First-principles data

[r²SCAN] AuTe₂I [Pmma, #51] (remark: doubtful: it includes the strain energy of another functional's geometry): formation energy = -0.2 eV per atom
[GGA-PBE] Ba3CdInSb4 [Cm]: formation energy = -0.7 eV per atom
[GGA-PBE] Sn3CGe2 [P3m1] (remark: doubtful: it includes the strain energy of another functional's geometry): formation energy = 0.5 eV per atom
[SevenNet-l3i5 (machine-learned potential)] Mg₄Zn₂CdO₇ [C2/m, #12]: formation energy = -2.0 eV per atom
[GGA-PBEsol] B-Ta₂O₅ [C2/c, #15]: formation energy = -2.9 eV per atom [experiment: Ta2O5 (phase not stated): formation enthalpy -2050 kJ/mol (298 K)]
[GGA-PBEsol] TiMoN [I4₁md, #109]: formation energy = -1.0 eV per atom
[MACE-MPA-0 (machine-learned potential)] Na₂Pt₄Se₃S₃ [Cm, #8]: formation energy = -0.6 eV per atom
[SCAN] alpha-Mg3Bi2 [P-3m1] (remark: doubtful: it includes the strain energy of another functional's geometry): formation energy = -0.3 eV per atom [experiment: formation enthalpy -126.8 kJ/mol]